Simulation summary

erlichmanite (osmium disulfide), (110) surface; DFT (r2SCAN); specific surface energy: 1.80 J m⁻²
(011)-oriented MnIrBi₄ surface (space group P2₁2₁2, No. 18); r2SCAN+rVV10 (remark: perhaps lowered by a distortion); specific surface energy: 0.79 J m⁻²
(0001)-oriented NaLi₁₁Cu₅AuSn₆ surface (space group P3m1, No. 156); r2SCAN+rVV10; specific surface energy: 0.51 J m⁻²
(101)-oriented Sc₄ZrN₄ surface (space group C2/m, No. 12); DFT (r2SCAN); specific surface energy: 1.49 J m⁻²
BaMn(PO4)2 (space group C2/m), (11-2) surface; r2SCAN+U; specific surface energy: 0.74 J m⁻²
(101)-oriented AlTe₃ surface (space group Ibam, No. 72); r2SCAN+D4 (remark: perhaps lowered by a distortion); specific surface energy: 0.16 J m⁻²
(10-10)-oriented CuTaO₃ surface (space group R-3c, No. 167); DFT (r2SCAN); specific surface energy: 0.69 J m⁻²
(001)-oriented SrCa₂SnTe₄ surface (space group Cm, No. 8); DFT (r2SCAN); specific surface energy: 0.29 J m⁻²
In8Ga23IrO48 (space group P1), (11-1) surface; DFT (r2SCAN); specific surface energy: 0.65 J m⁻²
CaTa2O6 (space group Pnma), (101) surface; DFT (r2SCAN); specific surface energy: 1.11 J m⁻²
(116)-oriented V₄Mo₃Tc surface (space group I4/mmm, No. 139); DFT (r2SCAN); specific surface energy: 3.20 J m⁻²
MnSi₂ (manganese disilicide) (space group I4/mmm, No. 139), (211) surface; DFT (PBEsol); specific surface energy: 1.62 J m⁻²
(311)-oriented NaBaSnSbO₆ surface (space group F-43m, No. 216); DFT (r2SCAN) (remark: may be polar); specific surface energy: 1.53 J m⁻²
(10-10)-oriented W₁₂Te₂Se₁₁S₁₁ surface (space group P31m, No. 157); r2SCAN+D4; specific surface energy: 1.81 J m⁻²
(10-10)-oriented Pd₃Cu₂Au₄Sn surface (space group R-3m, No. 166); r2SCAN+rVV10; specific surface energy: 1.54 J m⁻²
(101)-oriented MgAl₂SnN₄ surface (space group P-42₁c, No. 114); DFT (r2SCAN); specific surface energy: 2.36 J m⁻²
(01-12)-oriented Sr₅Ta₄O₁₅ surface (space group P-3m1, No. 164); DFT (r2SCAN); specific surface energy: 1.14 J m⁻²
(11-20)-oriented wurtzite magnesium selenide surface (space group P6₃mc, No. 186); r2SCAN+rVV10; specific surface energy: 0.60 J m⁻²
(100)-oriented CuVO₂(OH)₂ surface (space group C2/c, No. 15); r2SCAN+rVV10; specific surface energy: 0.39 J m⁻²
(1-11)-oriented Cu₂Mo₄O₁₃ surface (space group P-1, No. 2); DFT (r2SCAN); specific surface energy: 0.45 J m⁻²
(11-20)-oriented Pd₃Au₃Zn₂Al₄ surface (space group P-3m1, No. 164); DFT (r2SCAN); specific surface energy: 1.03 J m⁻²
(210)-oriented BaHgSe₂ surface (space group Pca2₁, No. 29); DFT (r2SCAN); specific surface energy: 0.40 J m⁻²
(21-31)-oriented Ba₄NiO₆ surface (space group R-3c, No. 167), spin polarisation off; r2SCAN+rVV10 (remark: may be polar); specific surface energy: 1.07 J m⁻²
(112)-oriented V₃Ni₁₀Zn surface (space group C2/m, No. 12), spin polarisation off; DFT (r2SCAN); specific surface energy: 2.36 J m⁻²
(110)-oriented VSeS surface (space group Imma, No. 74); DFT (PBEsol) (remark: perhaps lowered by a distortion); specific surface energy: 0.27 J m⁻²
ScHfOs2 (space group Fm-3m), (310) surface; DFT (PBEsol); specific surface energy: 2.90 J m⁻²
(10-10)-oriented CsRbPt surface (space group P6₃/mmc, No. 194); r2SCAN+rVV10 (remark: perhaps lowered by a distortion); specific surface energy: 0.34 J m⁻²
(0001)-oriented CsLuO₂ surface (space group P6₃/mmc, No. 194); DFT (r2SCAN); specific surface energy: 0.31 J m⁻²
Sc7Hg4B12 (space group P-6m2), (0001) surface; DFT (r2SCAN); specific surface energy: 0.34 J m⁻²
(001)-oriented Mn₄RuSiB₂ surface (space group I4/mcm, No. 140); DFT (r2SCAN); specific surface energy: 2.01 J m⁻²
(001)-oriented Ba₂Nb₄O₇ surface (space group I4/mmm, No. 139); DFT (PBEsol); specific surface energy: 0.59 J m⁻²
Ni2Pd5 (space group P-3), (0001) surface; DFT (r2SCAN); specific surface energy: 1.28 J m⁻²